Simulation summary

A neutral silicon vacancy (site 2 of 2) in alpha-Si3N4 in P31c (28-atom cell, N-rich) was studied in LAK (remark: doubtful: it includes the strain energy of another functional's geometry), where its ΔE_f equals 8.50 eV.
orthorhombic Zn3HgS2Se2 in Amm2 was studied in MACE-MPA-0 (machine-learned potential), where its average volume per atom equals 23.6 A^3/atom.
Within DFT (PBE), orthorhombic ordered GaAs0.5Sb0.5 in Pmm2 is found to have a unit-cell parameter a of 4.237 angstrom, a lattice constant b of 12.75 angstrom and a c lattice constant of 5.952 angstrom.
When Pd (fcc, Fm-3m) is measured, the mean surface energy is 2.1 J/m². Within LDA (VWN), the (111) surface of Pd in Fm-3m (8.9 Å film) (remark: doubtful: it includes the strain energy of another functional's geometry) is found to have a surface energy σ of 1.90 J/m2.
Within RPBE, niobium substituting for hafnium in rhombohedral ordered Hf0.5Ti0.5C in R-3m (25% Nb) is found to have a mean density of states in a window of roughly ±0.4 eV centred on E_F of 0.189 states/eV per atom.
Within r2SCAN meta-GGA, SnSi3Ge4 in P-43m is found to have an average volume per atom of 23.1 A^3/atom.
W substituting for Nb (next to 3 C and 3 N) in Ti3Nb2C2N3 in R3m (25% W) was studied in revTPSS, where its mean density of states in a window of roughly ±0.4 eV centred on E_F equals 0.386 states/eV per atom.
Within PBE+D3(BJ), La substituting for Ba (site 1 of 3) in Ba3CdF8 in Pm (1 in 6) (remark: doubtful) is found to have a total magnetic moment per cell of 0.249 μB and a maximum atom-resolved spin moment of 0.066 μB.
Within DFT (PBEsol), Se substituting for I in LiI in P63mc (1 in 18) is found to have a unit-cell parameter a of 4.530 angstrom, a c lattice constant of 7.140 angstrom, an average bond length at the dopant site (4 nearest neighbors) of 2.598 angstrom and a per-atom volume change ΔV/V_0 of -1.470 %.
A (110)-cut slab of Au (about 13 Å thick, with Ag for the outermost Au) was studied in DFT-LDA, where its mean density of states in a window of roughly ±0.2 eV centred on E_F equals 0.278 states/eV per atom.
Within r2SCAN meta-GGA, Mg substituting for Ga (site 2 of 4) in Ga4N3P in P3m1 (1 in 16) is found to have a ΔE_sub of -1.37 eV.
Within PBE+D3(BJ), a free-standing 2D crystal of monoclinic BiSbSTe2 in C2/m (2 layers) is found to have a cleavage energy E_cl of 0.43 J/m2.
the trigonal ordered Sn0.5Ge0.5 (10-10) surface in P-3m1 (11.1 Å film, hydrogen-capped) was studied in DFT (PBE), where its workfunction equals 4.45 eV.
A neutral hydrogen interstitial in bcc Rb (32-atom cell, from the pure elements) was studied in MACE-MPA-0 (machine-learned potential), where its ΔE_f equals -0.05 eV.
the monoclinic KSbO2 (001) surface in C2/c (9.2 Å film) was studied in HSE06 hybrid DFT, where its VBM depth below vacuum equals 5.15 eV.
monoclinic InPN2O in Cm was studied in DFT (PBEsol), where its theoretical density equals 4.763 g/cc, its mean nearest-neighbour (NN) spacing equals 1.719 angstrom, its unit-cell parameter a equals 5.434 angstrom, its lattice constant b equals 8.957 angstrom, its c lattice constant equals 5.440 angstrom and its conventional-cell β equals 91.87 deg.